Simulation summary

crystal & symmetry & system & method & net spin on the atom (in its Voronoi cell) [electrons] \\
\hline
monoclinic HfO$_{2}$ & #14 & Nb$_\text{Hf}$–F$_\text{i}$, charge -1, spin 1/2, about C1 symmetry, nucleus: Hf with 7 O at 2.05 to 2.26 Å, 3.42 Å from the atom with the most spin & DD-PBE0 on HSE06 geometries & 0.006 \\